D88 Ti5Si3 by a learned potential, on slabs that it relaxed and DFT didn't → mean surface energy of the equilibrium shape, from slabs that a learned potential relaxed and DFT didn't 2.47 J/m², share of the equilibrium shape on its main form of face, from slabs that a learned potential relaxed and DFT didn't 30 %, flatness of the equilibrium shape, from slabs that a learned potential relaxed and DFT didn't 1.15, elongation of the equilibrium shape, from slabs that a learned potential relaxed and DFT didn't 1, sphericity of the equilibrium shape, from slabs that a learned potential relaxed and DFT didn't 0.97
ScGa2 (space group Cmmm) by a learned potential, on slabs that it relaxed and DFT didn't → mean surface energy of the equilibrium shape, from slabs that a learned potential relaxed and DFT didn't 1.40 J/m², share of the equilibrium shape on its main form of face, from slabs that a learned potential relaxed and DFT didn't 34 %, flatness of the equilibrium shape, from slabs that a learned potential relaxed and DFT didn't 1.14, elongation of the equilibrium shape, from slabs that a learned potential relaxed and DFT didn't 1.03, sphericity of the equilibrium shape, from slabs that a learned potential relaxed and DFT didn't 0.96